{"formula": "Ge-I", "case": "substitutional iridium, total magnetic moment 1 μB for q = 0 and 0 μB for q = -1", "xc": "HSE06 hybrid DFT", "remark": "the spin is unsure; from an extrapolated curve; such barriers missed their lab check, and real ones can be far lower", "height of the crossing point above the initial-state minimum in the configuration coordinate diagram, hole capture at q = -1 [eV]": 0.16}
{"formula": "WSi2", "sg": "I4/mmm", "case": "Ag migration by the vacancy mechanism, on Si's site, paired with a vacancy of Si", "xc": "PBEsol on r²SCAN geometries", "remark": "the same calculation in r2SCAN missed its lab check; may not be converged with the cell's size", "Q at fixed vacancy concentration [eV]": 0.89}